First-principles data

formula, symmetry, method, remark, energy to give off solid Te [eV per Te atom]
Bi2 Ta3 Te5, I-43m, r²SCAN+rVV10, the crystal is unstable, -1.04
ZnGaSbTe, R3m, r²SCAN+rVV10, the crystal is unstable, 0.99
Bi2 Nb3 Te5, I-43m, r²SCAN+rVV10, the crystal is unstable, 0.27